Crystal & Symmetry & System & Functional & Result \\
\hline
Li29Zn2O(CN2)15(NH2) & Cm & - & DFT-r2SCAN & hole self-trapping energy 0.84 eV; single-particle level of the hole polaron measured from the VBM 1.69 eV \\
(20-1)-oriented PrNi7 surface & C2/m & - & RPBE & carbon adsorption energy calculated with the RPBE functional 1.57 eV; oxygen adsorption energy calculated with the RPBE functional -0.78 eV; RPBE adsorption energy of C relative to that of O 2.35 eV \\
K2Pt2Te & Fmmm & - & r2SCAN+rVV10 & calculated density 7.13 g/cm^3; energy above the convex hull of competing phases 375 meV/atom; atomization energy per atom 3.67 eV per atom; Fermi-level density of states 0.16 per eV per atom \\
Ti2Ge3As & Cmcm & - & DFT-r2SCAN & volume 16.4 Å^3/atom \\
TlSc2InTe4 & R-3m & - & r2SCAN+rVV10 & modulus of rigidity 24 GPa; elastic modulus 59 GPa \\
lithium selenoindate & Pna21 & - & r2SCAN+rVV10 & hydrogenic donor ionization energy ED 58.44 meV; effective donor Bohr radius aD 15.3 Å; static dielectric constant for point-charge screening 8.1 \\
(AsH3)(H2S)3(As4S4)4 & P1 & - & a fit to the RPA's screening (on r2SCAN's bands) & range-separation parameter μ 1.20 Å⁻¹ \\
Ba10Au3I17 & P21/m & compare: mixture & DFT (LDA) & LDA equilibrium volume 37.14 Å^3/atom; E_form calculated within the LDA -1.632 eV per atom \\